Computed values

optB88-vdW//r²SCAN+rVV10 run on clean (10-10) facet of Ru, reaction Ru(EtCp)2 → C14H17Ru* + H* (by C-H scission; Ru(EtCp)2 = bis(ethylcyclopentadienyl)ruthenium) at a full inhibitor layer of aniline (bound by aniline → C6H6N* + ½ H2; 3.3 per nm²), in-plane cell area 0.92 nm² (remark: not checked against measurements; its electronic state is in doubt; r2SCAN+rVV10's magnetism here may be an artefact; the inhibitors move aside, over an unknown barrier) finished: TS energy relative to separated reactants = 0.90 eV, transition-state destabilization by the inhibitor (positive if raised), inhibited minus uninhibited surface at their respective best sites = 4.04 eV, reaction energy before product desorption, relative to the separated reactants = 0.53 eV
r²SCAN+rVV10 run on amorphous SiO2 with 4.1 OH/nm², reaction O-[C3H9Si]* + SiH2I2 → O-SiH2I* + [C3H9Si]I at a full inhibitor layer of (dimethylamino)trimethylsilane (bound by SiMe3(NMe2) + H* → SiC3H9* + C2H7N; 2.8 per nm²), in-plane cell area 1.45 nm² (remark: not checked against measurements; one patch of a glass that a learned potential made; the slab has a lower form) finished: TS energy relative to separated reactants = 1.92 eV, activation barrier relative to the adsorbed state = 2.33 eV, reaction energy before product desorption, relative to the separated reactants = -0.07 eV, ΔEr for non-interacting reactants going to non-interacting products = 0.16 eV